Simulation summary

Calculations on a Si atom (in CH3Cl2Si; bonded to C and 2 Cl, and to O of the surface) of reacted SiMeCl3 (split into CH3Cl2Si (on Ir and O) and Cl (on Ir)) on Ir(111) slab with a p(2×2) array of O adatoms in threefold fcc positions (¼ monolayer) (at a coverage of 0.98/nm²) with r2SCAN ΔSCF on r2SCAN+rVV10 geometries (remark: not checked against measurements; other products may be lower) yield a core-level Si 2p3/2 binding-energy shift (relative to Si bonded to C and 3 Cl in gaseous SiMeCl3, after adding the adsorbate-free surface's work function) of -2.05 eV, an initial-state part of the Si 2p3/2 shift (relative to Si bonded to C and 3 Cl in gaseous SiMeCl3, after adding the adsorbate-free surface's work function) of -0.16 eV and a final-state (screening) part of the Si 2p3/2 shift (relative to Si bonded to C and 3 Cl in gaseous SiMeCl3, after adding the adsorbate-free surface's work function) of -1.89 eV.

Calculations on a Si atom (in C3H7ClSi; bonded to C and Cl, and to 2 Co of the surface) of reacted Si(nPr)Cl3 (split into C3H7ClSi (on Co) and 2 × Cl (on Co)) on bare Co(0001) slab (at a coverage of 1.19/nm²) with RPBE ΔSCF on r2SCAN+rVV10 geometries (remark: not checked against measurements; other products may be lower) yield a core-level Si 2p3/2 binding-energy shift (relative to Si bonded to C and 3 Cl in gaseous Si(nPr)Cl3, after adding the adsorbate-free surface's work function) of -4.04 eV.

Calculations on a Si atom (in Cl5Si2; bonded to 3 Cl and Si) of reacted Si2Cl6 (split into Cl5Si2 (on Co) and Cl (on Co and Si)) on clean Si-Co-Si trilayer-terminated CoSi<sub>2</sub>(111) (at a coverage of 0.91/nm²) with RPBE ΔSCF on r2SCAN+rVV10 geometries (remark: not checked against measurements; other products may be lower) yield a chemical shift of the silicon 2p3/2 binding energy relative to Si with 3 Cl and one Si as neighbours in Si<sub>2</sub>Cl<sub>6</sub> vapour after adding the work function of the surface without adsorbate of -2.31 eV.

Calculations on a Si atom (in C6H15O3Si; bonded to 3 O, and to O of the surface) of reacted Si(OEt)4 (split into C6H15O3Si (on Mo and O) and C2H5O (on Mo)) on Mo(110) surface with a 1/2 ML (2×1) oxygen overlayer in threefold sites (at a coverage of 0.89/nm²) with r2SCAN ΔSCF on r2SCAN+rVV10 geometries (remark: not checked against measurements; other products may be lower) yield a core-level Si 2p3/2 binding-energy shift (relative to Si bonded to 4 O in gaseous Si(OEt)4, after adding the adsorbate-free surface's work function) of 0.14 eV, an initial-state part of the Si 2p3/2 shift (relative to Si bonded to 4 O in gaseous Si(OEt)4, after adding the adsorbate-free surface's work function) of 1.92 eV and a final-state (screening) part of the Si 2p3/2 shift (relative to Si bonded to 4 O in gaseous Si(OEt)4, after adding the adsorbate-free surface's work function) of -1.78 eV.

Calculations on a Si atom (bonded to 4 F, and to O of the surface) of intact adsorbed SiF4 on amorphous Al2O3 with 7.2 OH per nm² (coverage 0.90 per nm²) with HSE06 ΔSCF on r2SCAN+rVV10 geometries (remark: not checked against measurements; one small patch, and a learned potential made the glass; the surface is metastable, as it has a lower form; a bond of the surface opens) yield a silicon 2p3/2 core-electron binding energy shift (ΔCEBE) from Si bonded to 4 F in gaseous SiF<sub>4</sub> of -2.35 eV.

Calculations on a Si atom (in C6H15O3Si; bonded to 3 O, and to Ru of the surface) of reacted Si(OEt)4 (split into C6H15O3Si (on Al and Ru) and C2H5O (on Al and Ru)) on pristine RuAl(110) (at a coverage of 1.00/nm²) with r2SCAN ΔSCF on r2SCAN+rVV10 geometries (remark: not checked against measurements; other products may be lower) yield a core-level Si 2p3/2 binding-energy shift (relative to Si bonded to 4 O in gaseous Si(OEt)4, after adding the adsorbate-free surface's work function) of -1.42 eV, an initial-state part of the Si 2p3/2 shift (relative to Si bonded to 4 O in gaseous Si(OEt)4, after adding the adsorbate-free surface's work function) of 1.41 eV and a final-state (screening) part of the Si 2p3/2 shift (relative to Si bonded to 4 O in gaseous Si(OEt)4, after adding the adsorbate-free surface's work function) of -2.83 eV.

Calculations on a Si atom (bonded to H and 3 Cl) of intact adsorbed SiHCl3 on bare (001) surface of C54-TiSi<sub>2</sub> (at a coverage of 0.64/nm²) with r2SCAN ΔSCF on r2SCAN+rVV10 geometries (remark: not checked against measurements; the thin slab distorts; the surface is metastable, as it has a lower form; at best metastable, as a reacted form is lower) yield an E<sub>B</sub>(Si 2p3/2) + φ(adsorbate-free surface) − E<sub>B</sub>(Si 2p3/2 of gaseous SiHCl<sub>3</sub>, site bonded to H and 3 Cl) of -2.54 eV, an initial-state part of the Si 2p3/2 shift (relative to Si bonded to H and 3 Cl in gaseous SiHCl3, after adding the adsorbate-free surface's work function) of 0.70 eV and a final-state (screening) part of the Si 2p3/2 shift (relative to Si bonded to H and 3 Cl in gaseous SiHCl3, after adding the adsorbate-free surface's work function) of -3.24 eV.

Calculations on a Si atom (in SiH2; bonded to 2 H, and to O of the surface) of the adsorbed product of the step O-SiH2(NEt2)* + H → O-SiH2* + HNEt2 (earlier: SiH2(NEt2)2 binds at O-H and loses NEt2 as HNEt2) on SiO<sub>2</sub>(101) (α-cristobalite, single SiOH: 4.9 nm⁻²) (at a coverage of 0.61/nm²) with HSE06 ΔSCF on r2SCAN+rVV10 geometries (remark: not checked against measurements; the product may have lower forms) yield a core-level Si 2p3/2 binding-energy shift (relative to Si bonded to 2 H and 2 N in gaseous SiH2(NEt2)2) of 1.53 eV.

With HSE06 ΔSCF on r2SCAN+rVV10 geometries, we obtain for a Si atom (in C5H13O2Si; bonded to 2 O and C, and to N of the surface) of the adsorbed product of the step N-H* + Si(nPr)(OMe)3 → N-Si(nPr)(OMe)2* + MeOH on β-Si<sub>3</sub>N<sub>4</sub>(0001) surface with 6.0 NH<sub>2</sub> and 6.0 NH groups per nm² (at a coverage of 0.67/nm²) (remark: not checked against measurements; the product may have lower forms) a core-level Si 2p3/2 binding-energy shift (relative to Si bonded to 3 O and C in gaseous Si(nPr)(OMe)3) of -1.56 eV.

Calculations on a Si atom (in Cl5Si2; bonded to 2 Cl and Si, and to Ni of the surface) of reacted Si2Cl6 (split into Cl5Si2 (on Ni) and Cl (on Al and Ni)) on bare NiAl(110) (coverage 1.08 per nm²) with r2SCAN ΔSCF on r2SCAN+rVV10 geometries (remark: not checked against measurements; other products may be lower) yield a chemical shift of the silicon 2p3/2 binding energy relative to Si with 3 Cl and one Si as neighbours in Si<sub>2</sub>Cl<sub>6</sub> vapour after adding the work function of the surface without adsorbate of -3.37 eV, an initial-state contribution to the Si 2p3/2 core-level shift relative to Si bonded to 3 Cl and Si in gas-phase Si<sub>2</sub>Cl<sub>6</sub> (work function of the adsorbate-free surface added) of -0.85 eV and a final-state relaxation component of the Si 2p3/2 chemical shift referenced to Si bonded to 3 Cl and Si in the free Si<sub>2</sub>Cl<sub>6</sub> molecule after adding the work function of the surface without the adsorbate of -2.52 eV.

With r2SCAN ΔSCF on r2SCAN+rVV10 geometries, we obtain for a Si atom (in C4H11OSi; bonded to O and 2 C, and to 2 Ru of the surface) of reacted SiMe3(OEt) (split into C4H11OSi (on Ru) and CH3 (on Ru)) on bare Ru(0001) slab (at a coverage of 0.99/nm²) (remark: not checked against measurements; other products may be lower) a core-level Si 2p3/2 binding-energy shift (relative to Si bonded to O and 3 C in gaseous SiMe3(OEt), after adding the adsorbate-free surface's work function) of -1.33 eV, an initial-state part of the Si 2p3/2 shift (relative to Si bonded to O and 3 C in gaseous SiMe3(OEt), after adding the adsorbate-free surface's work function) of 1.42 eV and a final-state (screening) part of the Si 2p3/2 shift (relative to Si bonded to O and 3 C in gaseous SiMe3(OEt), after adding the adsorbate-free surface's work function) of -2.75 eV.

Calculations on a Si atom (bonded to N and 3 C) of intact adsorbed SiMe3(NMe2) on bare Rh(111) slab (at a coverage of 1.01/nm²) with r2SCAN ΔSCF on r2SCAN+rVV10 geometries (remark: not checked against measurements; the hole is probably overscreened in this small cell) yield a core-level Si 2p3/2 binding-energy shift (relative to Si bonded to N and 3 C in gaseous SiMe3(NMe2), after adding the adsorbate-free surface's work function) of 0.31 eV and a final-state (screening) part of the Si 2p3/2 shift (relative to Si bonded to N and 3 C in gaseous SiMe3(NMe2), after adding the adsorbate-free surface's work function) of -1.77 eV.

Calculations on a Si atom (in SiH3; bonded to 3 H, and to O of the surface) of reacted SiH4 (split into SiH3 (on O) and H (on Zr)) on clean monoclinic ZrO<sub>2</sub>(-111) surface (at a coverage of 0.75/nm²) with HSE06 ΔSCF on r2SCAN+rVV10 geometries (remark: not checked against measurements; other products may be lower) yield a silicon 2p3/2 core-electron binding energy shift (ΔCEBE) from Si bonded to 4 H in gaseous SiH<sub>4</sub> of -1.34 eV.

Calculations on a Si atom (in C3H9Si; bonded to 3 C, and to N of the surface) of the adsorbed product of the step SiMe3(NMe2) → SiMe3* + NMe2* on pristine GaN(10-10) (at a coverage of 1.01/nm²) with HSE06 ΔSCF on r2SCAN+rVV10 geometries (remark: not checked against measurements; the product may have lower forms) yield a ΔBE(Si 2p3/2) vs. Si bonded to N and 3 C in Me3SiNMe2(g) of -0.42 eV.

With PBEsol ΔSCF on r2SCAN+rVV10 geometries, we obtain for a Si atom (in SiH3; bonded to 3 H, and to Ge of the surface; one of 2 alike) of reacted Si2H6 (split into 2 × SiH3 (on Ge)) on bare Ge(100), with buckled dimers (p(2×2)) (coverage 0.78 per nm²) (remark: not checked against measurements; other products may be lower) a Si 2p3/2 core-electron binding energy shift (ΔCEBE) relative to Si bound to 3 H and Si in an isolated Si<sub>2</sub>H<sub>6</sub> molecule of -1.92 eV.

With PBEsol ΔSCF on r2SCAN+rVV10 geometries, we obtain for a Si atom (in C5H16NSi2; bonded to N and 2 C, and to 2 W of the surface) of reacted SiMe3(NHSiMe3) (split into C5H16NSi2 (on W) and CH3 (on W)) on bare W(110) (coverage 0.88 per nm²) (remark: not checked against measurements; other products may be lower) a core-level Si 2p3/2 binding-energy shift (relative to Si bonded to N and 3 C in gaseous SiMe3(NHSiMe3), after adding the adsorbate-free surface's work function) of -0.66 eV.